With DFT-r2SCAN, we obtain for silver indium tungstate [#15] a nearest-neighbour W–O distance of 1.78 Å, a nearest-neighbour In–O distance of 2.13 Å and a nearest-neighbour Ag–O distance of 2.28 Å.

Calculations on ordered Tl₂Ge₀.₅Si₀.₅Se₃ [#1] with r2SCAN+rVV10 yield a m_e* of 0.56 m_e.

Calculations on W₄V₅Ti [#123] with DFT-r2SCAN yield a Ti spin moment magnitude (with SOC) of 0.20 μ_B and a total spin magnetic moment with spin-orbit coupling of 2.06 μB per formula unit.

With DFT-r2SCAN, we obtain for Mg₂Cs₃H₇ [#139] a Cs 5p electron count per atom (filled states) of 6.0, a Cs 5p-band center vs. VBM (occupied states) of -7.62 eV, a H 1s electron count per atom (filled states) of 1.6 and a H 1s-band center vs. VBM (occupied states) of -1.23 eV.